First-principles data

DFT (r2SCAN) predicts that SrCa2Rh (Pnma) has an elastic tensor component C11 of 60.2 GPa, an elastic tensor component C12 of 26.7 GPa, an elastic tensor component C13 of 25.3 GPa, an elastic tensor component C22 of 35.3 GPa, an elastic tensor component C23 of 15.3 GPa and an elastic tensor component C33 of 43.6 GPa.

r2SCAN+rVV10 predicts that RbInTe2 (I4/mcm) has an elastic tensor component C11 of 34.7 GPa, an elastic tensor component C12 of 11.8 GPa, an elastic tensor component C13 of 9.9 GPa, an elastic tensor component C33 of 56.0 GPa, an elastic tensor component C44 of 12.5 GPa and an elastic tensor component C66 of 11.0 GPa.

DFT (r2SCAN) predicts that BaPd (Cmcm) has an elastic tensor component C44 of 20.0 GPa, an elastic tensor component C55 of 15.7 GPa and an elastic tensor component C66 of 14.7 GPa.

r2SCAN+rVV10 gives C5H9NO2 (P212121) an elastic tensor component C44 of 10.5 GPa, an elastic tensor component C55 of 4.3 GPa and an elastic tensor component C66 of 9.5 GPa.

DFT (r2SCAN) gives Ba2MgAg (Cmcm) an elastic tensor component C11 of 40.8 GPa, an elastic tensor component C12 of 16.1 GPa, an elastic tensor component C13 of 12.5 GPa, an elastic tensor component C22 of 34.1 GPa, an elastic tensor component C23 of 15.0 GPa and an elastic tensor component C33 of 22.0 GPa.

DFT (r2SCAN) predicts that Ba7Pd(BO3)6 (R-3) has an elastic tensor component C15 of 1.3 GPa.

DFT (r2SCAN) gives SrRu2Zn2C (P4/mmm) an elastic tensor component C11 of 303 GPa, an elastic tensor component C12 of 79.7 GPa, an elastic tensor component C13 of 70.1 GPa, an elastic tensor component C33 of 163 GPa, an elastic tensor component C44 of 60.6 GPa and an elastic tensor component C66 of 81.0 GPa.

DFT (r2SCAN) gives WGe2 (I4/mmm) an elastic tensor component C11 of 359 GPa, an elastic tensor component C12 of 115 GPa, an elastic tensor component C13 of 91.6 GPa, an elastic tensor component C33 of 407 GPa, an elastic tensor component C44 of 164 GPa and an elastic tensor component C66 of 183 GPa.